Calculated properties

With HSE06 hybrid DFT, we obtain for Pd5Ag2Se in I4mm a bulk modulus B of 111 GPa.
Calculations on 211 MAX phase Ti2AlC (+3% (10-10) biaxial strain) with DFT (PBEsol) yield a DOS within ~0.2 eV of EF of 0.350 states/eV per atom, an energy relative to the unstrained structure of 24.40 meV atom⁻¹ and a half-trace of the in-plane stress tensor (compression negative) of 8.991 GPa.